DFT results

With DFT-PBEsol, we obtain for the (10$\bar{1}$0) surface of ordered Hg$_{0.5}$Zn$_{0.5}$S (space group P6$_{3}$mc, #186) (10.2 Å thick film) a surface energy per unit area of 0.35 J m-2.

Calculations on Pa$_{2}$SO$_{3}$ (space group Pn$\bar{3}$m, #224) with DFT-PBEsol (remark: doubtful: the cell and its end members may not have kept one structure) yield a mixing energy relative to PaO$_{2}$ and PaS$_{2}$ in the Fm$\bar{3}$m structure of 444.4 meV per atom.

With DFT-r2SCAN, we obtain for NaLaZrTiO$_{6}$ (space group P2/m, #10) (remark: doubtful: the cell and its end members may not have kept one structure) a mixing energy relative to NaLaTi$_{2}$O$_{6}$ and NaLaZr$_{2}$O$_{6}$ in the Cmmm structure of 17.60 meV per atom.

Calculations on a neutral vacant tellurium site (Va$_{\mathrm{Te}}$) (site 3 of 3) in PbZrTe$_{3}$ (space group R3m, #160) (35 atoms per supercell, pure elements as reference) with DFT (LDA) (remark: doubtful: it includes the strain energy of another functional's geometry) yield a ΔE$_{f}$ of 1.07 eV.